{"compound": "Ag2PdY3(11-20) surface", "space_group": "No. 164", "system": "10.0 Å film", "method": "PBEsol", "density of states within about 0.2 eV of the Fermi level [states/eV per atom]": 0.844}
{"compound": "CaSr6Ba2(110) surface", "space_group": "No. 12", "system": "10.8 Å film", "method": "PBEsol", "density of states within about 0.2 eV of the Fermi level [states/eV per atom]": 1.558}
{"compound": "GaPt2Mg", "space_group": "No. 194", "method": "PBEsol", "density of states within about 0.2 eV of the Fermi level [states/eV per atom]": 0.346, "shear modulus (Hill average) [GPa]": 46.57, "Young's modulus (Hill average) [GPa]": 126.4, "elastic constant C11 [GPa]": 220.5, "elastic constant C12 [GPa]": 115.8, "elastic constant C13 [GPa]": 114.8}
{"compound": "SnGeIn4Te8", "space_group": "No. 12", "system": "two-dimensional crystal, 1 layer", "method": "r²SCAN", "density of states within about 0.2 eV of the Fermi level [states/eV per atom]": 0.254}
{"compound": "PuOI", "space_group": "No. 129", "system": "two-dimensional crystal, 2 layers", "method": "rev-vdW-DF2+SOC", "remark": "doubtful", "density of states within about 0.2 eV of the Fermi level [states/eV per atom]": 1.680}
{"compound": "Co5Ir", "space_group": "No. 189", "method": "r²SCAN", "density of states within about 0.2 eV of the Fermi level [states/eV per atom]": 0.748, "spin polarisation near the Fermi level [%]": -64.60, "largest spin moment on one atom [μB]": 1.933}
{"compound": "Ni6YGe6(10-11) surface", "space_group": "No. 191", "system": "3.8 Å film", "method": "r²SCAN", "density of states within about 0.2 eV of the Fermi level [states/eV per atom]": 0.563}
{"compound": "RhMn5(10-10) surface", "space_group": "No. 189", "system": "11.3 Å film", "method": "LDA", "remark": "doubtful: the cells may be in different spin or electronic states, so their differences needn't come from the stated change", "density of states within about 0.2 eV of the Fermi level [states/eV per atom]": 1.358}